Simulation summary

Calculations on the (Si_Hf–Si_Hf) defect complex in Hf1 O2 (Pca21) (charge -1, spin 1/2, about C1 symmetry, nucleus: Hf with 7 O at 2.05 to 2.68 Å, 3.24 Å from the atom with the most spin) with r²SCAN on HSE06 geometries (remark: this charge is never the stable one; the electron may be partly the host's own) yield a net spin on the atom (in its Voronoi cell) of 0.006 electrons.
With r²SCAN on HSE06 geometries, we obtain for B on C's site next to Cl on C's site in 4H-SiC (P63mc) (4H polytype, charge -1, spin 1/2, on the hexagonal site of C and the quasi-cubic site of C, about C1 symmetry, nucleus: Si with 4 C at 1.89 to 1.90 Å and 1 Si at 2.64 Å, 2.64 Å from the atom with the most spin) a net spin on the atom (in its Voronoi cell) of 0.057 electrons.
With hybrid DFT (HSE06), we obtain for La on Hf's site next to La on Zr's site in HfZrO4 (Pc) (polar orthorhombic phase, Hf and Zr in alternate (001) planes, charge -1, spin 1/2, about C1 symmetry, nucleus: La with 8 O at 2.21 to 3.02 Å, part of the defect, 4.71 Å from the atom with the most spin) (remark: this charge is never the stable one; the defect's images may have set the spin's place) a net spin on the atom (in its Voronoi cell) of 0.008 electrons, a net s spin on the atom (in its PAW sphere) of 0.001 electrons, a net p spin on the atom (in its PAW sphere) of 0.006 electrons and a net f spin on the atom (in its PAW sphere) of 0.001 electrons.
Calculations on the (V_O–Si_Zr) defect complex in monoclinic ZrO2 (charge +1, spin 1/2, on the O site with 3 Zr at a mean 2.09 Å, about C1 symmetry, nucleus: Si with 4 O at 1.66 to 1.70 Å, part of the defect, 3.36 Å from the atom with the most spin) with r²SCAN on HSE06 geometries (remark: this charge is never the stable one) yield a net spin on the atom (in its Voronoi cell) of 0.009 electrons.
With DD-PBE0 on HSE06 geometries, we obtain for C on Si's site next to Te on Si's site in diamond cubic Si (Fd-3m) (charge +1, spin 1/2, about C3v symmetry, nucleus: Si with 4 Si at 2.35 to 2.36 Å, 5.51 Å from the atom with the most spin, mean of 3 alike) (remark: sensitive to the k-mesh) a net spin on the atom (in its Voronoi cell) of 0.014 electrons.
Calculations on the (V_N–Ga_Al) defect complex in wurtzite AlN (charge +2, spin 1/2, about Cs symmetry, nucleus: Al with 4 N at 1.87 to 1.92 Å, 6.35 Å from the atom with the most spin, mean of 2 alike) with DD-PBE0 on HSE06 geometries yield a net spin on the atom (in its Voronoi cell) of 0.003 electrons.